compound & space group & functional & remark & result \\
\hline
CdMnO3 & I4/mcm & WC & not the ground state & mean density of states in a window of roughly ±0.2 eV centred on EF 0.086 states/eV per atom; spin polarization near the Fermi level 96.62 %; largest local spin magnetic moment μ_spin 2.682 μ_B \\
TiAg2Al & P4/mmm, tetragonal & r2SCAN & - & mean density of states in a window of roughly ±0.2 eV centred on EF 0.479 states/eV per atom; mean carrier speed at the Fermi energy 6.164 10⁵ m/s; shear modulus (VRH average) 48.11 GPa; Hill-averaged Young's modulus 126.6 GPa; elastic stiffness constant C11 166.9 GPa; elastic stiffness constant C13 99.64 GPa \\
MgTiHgGa & Pmmm, orthorhombic & rMS-RPBEl & - & mean density of states in a window of roughly ±0.2 eV centred on EF 0.481 states/eV per atom; mean carrier speed at the Fermi energy 4.345 10⁵ m/s \\
W3CoNi4 & P4/mmm, tetragonal & LDA & - & mean density of states in a window of roughly ±0.2 eV centred on EF 1.109 states/eV per atom; spin polarization near the Fermi level -40.50 %; largest local spin magnetic moment μ_spin 1.671 μ_B \\